Computed values

LaNiAl4Ge2 (R-3m) was studied in AM05, where its density of states within about 0.2 eV of the Fermi level equals 0.238 states/eV per atom. Within LDA, TaRh (Cmcm) is found to have a density of states within about 0.2 eV of the Fermi level of 0.735 states/eV per atom and a mean Fermi velocity of 3.795 10⁵ m/s. GeZr$_{3}$C$_{3}$Sn (Amm2) was studied in OFR2, where its density of states within about 0.2 eV of the Fermi level equals 0.351 states/eV per atom. SrIrNiP$_{2}$ (I$\bar{4}$m2) was studied in PBEsol, where its density of states within about 0.2 eV of the Fermi level equals 0.775 states/eV per atom, its elastic constant C11 equals 171.0 GPa, its elastic constant C12 equals 49.28 GPa, its elastic constant C13 equals 68.75 GPa, its elastic constant C33 equals 96.55 GPa and its elastic constant C44 equals 26.08 GPa. Within optB86b-vdW, Ta$_{4}$Rh$_{3}$ (P6/mmm) is found to have a density of states within about 0.2 eV of the Fermi level of 0.765 states/eV per atom. Within LDA, AlPt$_{2}$Zn$_{2}$Ga$_{2}$ (R$\bar{3}$m) (fixed MgPt$_{2}$Zn$_{2}$Ga$_{2}$ cell) is found to have a density of states within about 0.2 eV of the Fermi level of 0.336 states/eV per atom. TaMo4CN4 (P3m1) was studied in mBEEF, where its density of states within about 0.2 eV of the Fermi level equals 0.383 states/eV per atom. Within PBEsol, LaIrAs (I4$_{1}$md) (ε$_{biax}$ = +2% in the (100) plane) is found to have a density of states within about 0.2 eV of the Fermi level of 0.575 states/eV per atom, an energy relative to the unstrained cell of 9.016 meV/atom and a mean in-plane stress, positive in tension of 3.219 GPa. Within LDA, SrPtGe$_{3}$ (I4mm) (at 5 GPa) is found to have a density of states within about 0.2 eV of the Fermi level of 0.304 states/eV per atom. Zn$_{4}$Si (Im$\bar{3}$m) (fixed Au$_{4}$Si cell) was studied in r²SCAN+SOC, where its density of states within about 0.2 eV of the Fermi level equals 0.312 states/eV per atom. La$_{3}$Ag$_{2}$Al (P$\bar{3}$m1) was studied in PBEsol, where its density of states within about 0.2 eV of the Fermi level equals 1.016 states/eV per atom, its shear modulus (Hill average) equals 12.52 GPa, its Young's modulus (Hill average) equals 34.92 GPa, its elastic constant C11 equals 78.53 GPa, its elastic constant C12 equals 51.37 GPa and its elastic constant C13 equals 35.41 GPa. Within SG4, Ca$_{2}$Pd$_{2}$Si (Immm) (remark: doubtful) is found to have a density of states within about 0.2 eV of the Fermi level of 0.494 states/eV per atom. TiCr$_{2}$SiC$_{4}$ (P3m1) was studied in r2SCAN, where its density of states within about 0.2 eV of the Fermi level equals 0.337 states/eV per atom. TiZrMo2Si2 (I4mm) (on the lattice of TiZrTa2Si2) was studied in PBEsol, where its density of states within about 0.2 eV of the Fermi level equals 0.635 states/eV per atom. BaMg$_{2}$AgZn (I4mm) was studied in r²SCAN+SOC, where its density of states within about 0.2 eV of the Fermi level equals 0.684 states/eV per atom. Within PBEsol, SrAg$_{5}$ (P6/mmm) is found to have a density of states within about 0.2 eV of the Fermi level of 0.394 states/eV per atom. Within r²SCAN-L, ZrTiNb$_{2}$N$_{2}$ (Pm) is found to have a density of states within about 0.2 eV of the Fermi level of 0.404 states/eV per atom. Within LDA, Sr$_{3}$In$_{2}$SnGe (Imm2) (fixed Sr$_{3}$Al$_{2}$SnGe cell) is found to have a density of states within about 0.2 eV of the Fermi level of 0.302 states/eV per atom. Within HSE06, Ca$_{2}$Co$_{2}$BSi (Immm) (ε$_{biax}$ = -2% in the (100) plane) is found to have a density of states within about 0.2 eV of the Fermi level of 0.297 states/eV per atom and a mean in-plane stress, positive in tension of -3.574 GPa. LaAl2Si2 (P-3m1) (+3% biaxial strain in the (0001) plane) was studied in PBEsol+D3, where its density of states within about 0.2 eV of the Fermi level equals 0.374 states/eV per atom, its energy relative to the unstrained cell equals 13.72 meV/atom and its mean in-plane stress, positive in tension equals 3.420 GPa. Within PBEsol, A15 V3Pd (Pm-3n) is found to have a density of states within about 0.2 eV of the Fermi level of 1.609 states/eV per atom. Ni2AgZn (P4/mmm) was studied in r2SCAN, where its density of states within about 0.2 eV of the Fermi level equals 0.396 states/eV per atom and its mean Fermi velocity equals 5.002 10⁵ m/s. L12 ScRh$_{3}$ was studied in HSE06, where its density of states within about 0.2 eV of the Fermi level equals 0.607 states/eV per atom and its mean Fermi velocity equals 5.324 10⁵ m/s. MgY$_{3}$O (Pm$\bar{3}$m) (fixed MgLa$_{3}$O cell) was studied in SCAN+rVV10, where its density of states within about 0.2 eV of the Fermi level equals 0.582 states/eV per atom.